SOGGA gives Sn2FeTi5O in Cm a near-Fermi-level density of states (DOS, window half-width ≈ 0.2 eV) of 0.917 states/eV per atom, a near-E_F spin polarization of -8.52 % and a largest single-site spin moment (m_max) of 2.417 μB.

r2SCAN+SOC gives Ir4Mg3Si in I4/mmm a near-Fermi-level density of states (DOS, window half-width ≈ 0.2 eV) of 0.341 states/eV per atom.